| Crystal | Symmetry | Theory | Remark | Result |
|---|---|---|---|---|
| InSe (0001) (P63/mmc) deposited on Rb2PbCl6 (111) | - | r2SCAN+rVV10 | - | work of separation 0.222 J/m²; shortest distance across the interface 3.53 Å; interfacial dipole -0.206 eV |
| Li (110) deposited on TaSe3 (001) | - | r2SCAN+rVV10 | - | work of separation 1.83 J/m²; shortest distance across the interface 2.46 Å; contact potential -2.37 eV |
| smithsonite (zinc(II) carbonate) | - | r2SCAN+rVV10 | - | G 61 GPa; Young modulus 160 GPa |
| NbAs2 (001) deposited on trigonal Si3N4 (10-10) | - | r2SCAN+rVV10 | this method failed a lab check: work of separation | work of separation 2.39 J/m² |
| β-Al0.75Ga1.25O3/β-Al1.25Ga0.75O3 (substrate: β-Al0.75Ga1.25O3(010)) | - | a dielectric-dependent hybrid + SOC | this method failed a lab check: barrier for holes | Ev(β-Al0.75Ga1.25O3) - Ev(β-Al1.25Ga0.75O3) 0.0783 eV |
| Y2Ge2O7 (100) with a HfSiO4 (100) overlayer | - | r2SCAN+rVV10 with HSE06 band edges | - | Ev(HfSiO4) - Ev(Y2Ge2O7) 0.250 eV; Ec(HfSiO4) - Ec(Y2Ge2O7) 1.71 eV |
| InAs/AlAs0.1875Sb0.8125 (substrate: InAs(001)) | - | HSE06 + SOC | - | Ec(AlAs0.1875Sb0.8125) - Ec(InAs) 1.29 eV; Ev(InAs) - Ev(AlAs0.1875Sb0.8125) -0.116 eV; theoretical band gap Eg of InAs 0.300 eV; theoretical band gap Eg of AlAs0.1875Sb0.8125 1.47 eV |
| R3m GeTe(11-20) on Pnma SrHfO3(010) | - | r2SCAN+rVV10 with HSE06 band edges | - | Ev(GeTe) - Ev(SrHfO3) 3.30 eV; Ec(GeTe) - Ec(SrHfO3) -1.74 eV |
| P63/mmc BN(0001) on Fm-3m KI(100) | - | r2SCAN+rVV10 with HSE06 band edges | - | Ev(BN) - Ev(KI) -0.998 eV; Ec(BN) - Ec(KI) -0.192 eV |
| PbS (100) deposited on MgSiAs2 (001) | - | r2SCAN+rVV10 | - | work of separation 0.684 J/m²; shortest distance across the interface 2.31 Å; interfacial dipole -1.49 eV |
| SrFI/WSe2 bilayer | - | r2SCAN+rVV10 | - | areal binding energy 12.0 meV Å⁻²; interlayer separation 3.72 Å; interfacial dipole -0.0510 eV |
| GaBO3 (10-14) with a ZnCO3 (10-14) overlayer | - | r2SCAN+rVV10 with HSE06 band edges | - | Ev(ZnCO3) - Ev(GaBO3) 0.309 eV; Ec(ZnCO3) - Ec(GaBO3) -0.160 eV |
| Tl3Co/a-ZrO2 | - | r2SCAN with HSE06 band edges | a learned potential made the glass; doubtful | p-type barrier height 3.87 eV |
| NiB (010)/cubic GaN (100) | - | r2SCAN+rVV10 with HSE06 band edges | this method failed a lab check: a barrier's change between two metals on one substrate | n-type barrier height 1.02 eV; p-type barrier height 1.98 eV |
| MgSe/MgS0.8125Se0.1875 (substrate: InP(001)) | - | HSE06 + SOC | - | Ec(MgS0.8125Se0.1875) - Ec(MgSe) 0.0946 eV; Ev(MgSe) - Ev(MgS0.8125Se0.1875) 0.360 eV; theoretical band gap Eg of MgSe 3.52 eV; theoretical band gap Eg of MgS0.8125Se0.1875 3.98 eV |
| ZrN (100) deposited on Ca3GeO (121) | - | r2SCAN+rVV10 | this method failed a lab check: work of separation | work of separation 0.696 J/m² |
| Cu2GeTe3 (010)/PbSe (100), coincidence cell 3 | - | r2SCAN+rVV10 with HSE06 band edges | this method failed a lab check: a barrier's change between two metals on one substrate | p-type barrier height 0.490 eV |
| Fe (111) deposited on RbSmO2 (0001) | - | r2SCAN+rVV10 | - | shortest distance across the interface 3.78 Å; interfacial dipole 2.24 eV |
| orthorhombic N3 Ta1 Th1 | Pnma, No. 62 | r²SCAN | - | magnetization M 0.00 μB/atom |
| KErS2 (10-14) with a Ga2AsP (100) [zincblende (110)] overlayer | - | r2SCAN+rVV10 with HSE06 band edges | 4f levels left out | Ev(Ga2AsP) - Ev(KErS2) 1.22 eV; Ec(Ga2AsP) - Ec(KErS2) -0.221 eV |
| Cmcm InBr(010) on Fm-3m BaO(100) | - | r2SCAN+rVV10 with HSE06 band edges | - | Ev(InBr) - Ev(BaO) 1.07 eV; Ec(InBr) - Ec(BaO) -0.855 eV |
| SiC (110) (F-43m) deposited on CrN (100) | - | r2SCAN+rVV10 | - | work of separation 3.23 J/m²; shortest distance across the interface 1.86 Å; interfacial dipole 1.90 eV |
| InGaP2 (001) [zincblende (100)] deposited on AgAuF4 (100) | - | r2SCAN+rVV10 | - | work of separation 2.35 J/m²; shortest distance across the interface 1.78 Å; interfacial dipole -1.17 eV |
| Mo2C on GaAs(001) | - | r²SCAN | - | interface energy per unit area 1.79 J/m² |
| CuCl (110) deposited on Ta3N5 (001) | - | r2SCAN+rVV10 | - | work of separation 1.29 J/m²; shortest distance across the interface 1.93 Å; interfacial dipole 1.43 eV |
| Co2FeGa (111) deposited on GaGeTe (0001) | - | r2SCAN+rVV10 | this method failed a lab check: work of separation | work of separation 1.28 J/m² |
| ZnTe (001) contacted by CoSi | - | r²SCAN | - | interface energy per unit area 1.78 J/m² |
| NiF2 (110) deposited on SiC2N4 (110) | - | r2SCAN+rVV10 | - | work of separation 0.119 J/m²; shortest distance across the interface 1.94 Å; interfacial dipole 2.32 eV |
| P6/mmm CoSn(0001) on Pm-3m LuMg(111) | - | r2SCAN+rVV10 | - | work of separation 3.72 J/m²; shortest distance across the interface 2.67 Å; contact potential 1.66 eV |
| CuInSe2 (110) with a LiAlSi (110) overlayer | - | r2SCAN+rVV10 with HSE06 band edges | - | Ev(LiAlSi) - Ev(CuInSe2) 0.993 eV; Ec(LiAlSi) - Ec(CuInSe2) 0.715 eV |
| ZrSeS on Mo0.75W0.25Te2 | - | r2SCAN+rVV10 with HSE06 band edges | unreliable, as it has next to no gap; this method failed a lab check: barrier for holes | Ev(Mo0.75W0.25Te2) - Ev(ZrSeS) 1.12 eV |
| P21 HfZrO4(001) [ferroelectric hafnia (100)] on Fm-3m YN(100) | - | r2SCAN+rVV10 with HSE06 band edges | - | Ev(HfZrO4) - Ev(YN) -2.28 eV; Ec(HfZrO4) - Ec(YN) 2.37 eV |